First-principles data

DFT-r2SCAN run on ordered Cs1.5K0.5AgP (Pm) finished: bulk modulus B_0 = 20 GPa
DFT-PBEsol run on MoAu8 (I4/mmm) finished: bulk modulus B_0 = 174 GPa
MACE-MPA-0 (machine-learned potential) run on Cr2SnC (R3m) finished: bulk modulus B_0 = 107 GPa
PET-OMAD-S (machine-learned potential) run on Sc4SnTe4 (C2/m) finished: bulk modulus B_0 = 45 GPa
PET-OMat-S (machine-learned potential) run on Mg2BO3F (R-3c) finished: bulk modulus B_0 = 74 GPa
PET-OMAD-S (machine-learned potential) run on B5Al3PSb7 (Pmm2) finished: bulk modulus B_0 = 80 GPa
PET-OMat-S (machine-learned potential) run on MgHg2S3 (Cm) finished: bulk modulus B_0 = 51 GPa
PET-OMat-S (machine-learned potential) run on NaCuGa2Te4 (I-42m) finished: bulk modulus B_0 = 34 GPa
EAM (force field) run on TiAg5 (P4/mmm) finished: bulk modulus B_0 = 104 GPa
DFT-HSE06 run on SrIrPd (Imma) finished: bulk modulus B_0 = 116 GPa
DFT-r2SCAN run on Zr3AlP (Cmcm) finished: bulk modulus B_0 = 114 GPa
DFT-PBEsol run on V3MoC4 (P4/mmm), fixed V3CrC4 cell finished: bulk modulus B_0 = 432 GPa
EAM (force field) run on TiCu2Al (P63/mmc) finished: bulk modulus B_0 = 78 GPa
SevenNet-0 (machine-learned potential) run on Ca2RhAlO6 (C2/m) finished: bulk modulus B_0 = 160 GPa
DFT-HSE06 run on ordered Rb2Zr0.5Ti0.5As2 (I222) finished: bulk modulus B_0 = 21 GPa
PET-OMat-S (machine-learned potential) run on TiNbMoCo (Imm2) finished: bulk modulus B_0 = 171 GPa